{"formula": "trigonal V2N", "sg": "P-3m1", "case": "on the lattice of Ta2N", "xc": "DFT-r2SCAN", "near-Fermi-level density of states (DOS, window half-width ≈ 0.2 eV) [states/eV per atom]": 0.638, "mean carrier speed at the Fermi energy [10⁵ m/s]": 3.104}
{"formula": "CuSn2ZnO4", "sg": "P4mm", "case": "at 2 GPa", "xc": "PBE+D3", "near-Fermi-level density of states (DOS, window half-width ≈ 0.2 eV) [states/eV per atom]": 0.212}
{"formula": "post-perovskite CaIrO3", "case": "+1% biaxial strain in the (001) plane", "xc": "RPBE", "near-Fermi-level density of states (DOS, window half-width ≈ 0.2 eV) [states/eV per atom]": 0.606, "degree of spin polarisation around E_F [%]": -8.16, "maximum local spin moment [μB]": 0.285}
{"formula": "B2 CoFe", "sg": "Pm-3m", "case": "+2% biaxial strain in the (001) plane, other dimensions held", "xc": "DFT-PBE", "near-Fermi-level density of states (DOS, window half-width ≈ 0.2 eV) [states/eV per atom]": 0.701, "mean carrier speed at the Fermi energy [10⁵ m/s]": 3.913, "degree of spin polarisation around E_F [%]": -54.55, "maximum local spin moment [μB]": 2.818, "strain energy per atom [meV/atom]": 11.48, "average of the two in-plane principal stresses (tension taken as positive) [GPa]": 7.952, "expt.": "unstrained CoFe (Pm-3m): ordered moment 2.9 μB (for Fe, ordered alloy, neutron diffraction and magnetometer)"}
{"formula": "cubic CaAu2Cd", "sg": "Fm-3m", "case": "on the lattice of CaPd2Cd", "xc": "optB88-vdW", "near-Fermi-level density of states (DOS, window half-width ≈ 0.2 eV) [states/eV per atom]": 0.373, "mean carrier speed at the Fermi energy [10⁵ m/s]": 9.565}
{"formula": "trigonal TaWSSe3", "sg": "P3m1", "case": "-0.75% biaxial strain in the (0001) plane", "xc": "r2SCAN+rVV10", "near-Fermi-level density of states (DOS, window half-width ≈ 0.2 eV) [states/eV per atom]": 0.406, "strain energy per atom [meV/atom]": 1.839, "average of the two in-plane principal stresses (tension taken as positive) [GPa]": -1.835}
{"formula": "AuCu3-type ScIn3", "sg": "Pm-3m", "xc": "DFT-PBE", "near-Fermi-level density of states (DOS, window half-width ≈ 0.2 eV) [states/eV per atom]": 0.498, "G_Hill [GPa]": 22.46, "E_Hill [GPa]": 59.64, "single-crystal elastic constant C11 [GPa]": 89.59, "single-crystal elastic constant C12 [GPa]": 41.73, "single-crystal elastic constant C44 [GPa]": 21.53}
{"formula": "Pb2ZrNbO6", "sg": "R3m", "xc": "DFT-PBE", "near-Fermi-level density of states (DOS, window half-width ≈ 0.2 eV) [states/eV per atom]": 0.397}